| Crystal | Symmetry | System | Functional | Remark | Result |
|---|---|---|---|---|---|
| Co₃Si₂ | P-3m1 | - | HSE06 | - | average DOS within approximately ±0.2 eV of the Fermi level 0.241 states/eV per atom |
| Hf₆Sb₂As | P-62m | (10-10) slab, slab thickness = 12.9 Å | HSE06 | doubtful: the cells may differ in a second way, such as a distortion that only some of them made, so their differences needn't come from the stated change | average DOS within approximately ±0.2 eV of the Fermi level 0.430 states/eV per atom |
| ThCd₂ | P6/mmm | - | r2SCAN+D3(BJ)-ATM | doubtful | average DOS within approximately ±0.2 eV of the Fermi level 0.792 states/eV per atom; mean Fermi velocity ⟨vF⟩ 4.574 10⁵ m/s |
| Pd₃Se₂ | Cmcm | (100) slab, slab thickness = 3.6 Å | PBEsol | - | average DOS within approximately ±0.2 eV of the Fermi level 0.442 states/eV per atom |
| PdTeSe | P2₁/m | - | r2SCAN | - | average DOS within approximately ±0.2 eV of the Fermi level 0.440 states/eV per atom |
| YScMn₂CSi₂ | Cm | (010) slab, slab thickness = 9.2 Å | r2SCAN+rVV10 | - | average DOS within approximately ±0.2 eV of the Fermi level 0.559 states/eV per atom; spin polarisation near the Fermi level -1.63 %; max. atomic spin moment ms 2.860 μ_B |
| Ca₂MgPt₂ | Immm | (100) slab, slab thickness = 4.3 Å | PBEsol | doubtful | average DOS within approximately ±0.2 eV of the Fermi level 0.490 states/eV per atom |
| MgLaIr₂Ge₂ | P-3m1 | (10-10) slab, slab thickness = 3.7 Å | HSE06 | - | average DOS within approximately ±0.2 eV of the Fermi level 0.362 states/eV per atom |
| BaCu | R-3m | (11-20) slab, slab thickness = 4.4 Å | r2SCAN+SOC | - | average DOS within approximately ±0.2 eV of the Fermi level 0.545 states/eV per atom |
| Pd7GaAs2 | I4/mmm | (100) surface, 5.9 Å film | PBEsol | - | average DOS within approximately ±0.2 eV of the Fermi level 0.416 states/eV per atom |
| MoCo₂Al | Fm-3m | (110) slab, slab thickness = 10.3 Å | HSE06 | - | average DOS within approximately ±0.2 eV of the Fermi level 0.389 states/eV per atom; spin polarisation near the Fermi level 27.20 %; max. atomic spin moment ms 1.693 μ_B |
| Au₂AgAl | P4/mmm | - | LDA | - | average DOS within approximately ±0.2 eV of the Fermi level 0.265 states/eV per atom |
| Sc₂NiAl | P4/mmm | (110) slab, slab thickness = 4.5 Å | HSEsol | - | average DOS within approximately ±0.2 eV of the Fermi level 0.936 states/eV per atom |
| WAlO₄ | Cmmm | - | LDA | - | average DOS within approximately ±0.2 eV of the Fermi level 0.204 states/eV per atom |
| La₄SbSe₂S | Imma | (110) slab, slab thickness = 15.2 Å | vdW-DF3-opt1 | doubtful | average DOS within approximately ±0.2 eV of the Fermi level 0.499 states/eV per atom |
| Ti₃MoCu₂ | P4/mmm | (110) slab, slab thickness = 4.4 Å | r2SCAN+SOC | - | average DOS within approximately ±0.2 eV of the Fermi level 0.947 states/eV per atom |
| CsRu₂As₂ | I4/mmm | (101) slab, slab thickness = 11.6 Å | HSE06 | - | average DOS within approximately ±0.2 eV of the Fermi level 0.453 states/eV per atom |
| Ti2FeIn | - | (110) film, about 8 Å thick (on the ordered crystal's own axes), with Al for the outermost In | SCAN+rVV10 | - | average DOS within approximately ±0.2 eV of the Fermi level 0.914 states/eV per atom |
| Hf₅N₄ | R-3m | (10-11) slab, slab thickness = 11.0 Å | TM | doubtful: the cells may differ in a second way, such as a distortion that only some of them made, so their differences needn't come from the stated change | average DOS within approximately ±0.2 eV of the Fermi level 0.455 states/eV per atom |
| ZrNb₃C₃ | R3m | - | PBEsol | - | average DOS within approximately ±0.2 eV of the Fermi level 0.622 states/eV per atom |
| TiCo₈ | I4/mmm | - | PBEsol | - | average DOS within approximately ±0.2 eV of the Fermi level 1.119 states/eV per atom; spin polarisation near the Fermi level -60.75 %; GH 104.2 GPa; isotropic Young's modulus in the Voigt–Reuss–Hill (VRH) scheme 270.5 GPa; C11 378.7 GPa; C12 107.2 GPa |
| CrGe | P6/mmm | (10-10) surface, 18.6 Å film | r2SCAN | - | average DOS within approximately ±0.2 eV of the Fermi level 0.732 states/eV per atom |
| La2Pd6Zn | P-3m1 | (0001) surface, 11.7 Å film | r2SCAN+SOC | - | average DOS within approximately ±0.2 eV of the Fermi level 0.171 states/eV per atom |
| ZrCr6Ge6 | P6/mmm | (10-11) surface, 11.5 Å film | HSE06 | - | average DOS within approximately ±0.2 eV of the Fermi level 0.433 states/eV per atom |